Simulation summary

## (010)-oriented 180° domain boundary in polar orthorhombic HfO2, space group Pca2_1, +1% biaxial strain across the polar axis, wall with polar layers in register and the tetragonal pattern reversed (locally Pbca)
HSE06 on r²SCAN+rVV10 geometries results
remark: not checked against measurements
γDW: 3.2 mJ/m²

## (11-20) 180° domain wall in R3c LiNbO3, the Y wall
DFT-r2SCAN results
remark: not checked against measurements
γDW: 173.6 mJ/m²
areal energy barrier for rigid domain-wall motion by one step: 42.8 mJ/m²
polarization change from one side of the DW to the other: 166.5 μC/cm²

## (10-10) 180° domain wall in wurtzite CuI, zigzag polarity inversion boundary (IDB*)
LDA on r²SCAN+rVV10 geometries results
remark: not checked against measurements; the functionals may have ended in unlike forms of the wall; a lower form on the path isn't counted
γDW: 7.9 mJ/m²

## (010)-oriented 180° domain boundary in polar orthorhombic Hf0.750Zr0.250O2, space group Pca2_1, opposite tetragonal pattern on the two sides, polar layers in registry, local Pbca structure, one random alloy configuration, 168-site supercell
PBEsol on r²SCAN+rVV10 geometries results
remark: not checked against measurements
γDW: -29 mJ/m²
mean barrier for the wall to move one step, held flat, with oxygen staying in its cation tetrahedron: 573 mJ/m²